Simulation summary

Compound & Space group & Functional & Remark & Ballistic conductance per area (across the (111) plane) [×10¹⁵ S/m²] & Ballistic conductance per area (mean over all planes) [×10¹⁵ S/m²] \\
\hline
orthorhombic CaNiIn₄ & Cmcm, no. 63 & HSE06 & not checked against measurements & 0.527 & 0.472 \\
CaAg2 & Imma & r²SCAN & not checked against measurements & 0.528 & 0.493 \\
orthorhombic ScPtGa & Pnma, no. 62 & RPBE & not checked against measurements & 0.561 & 0.537 \\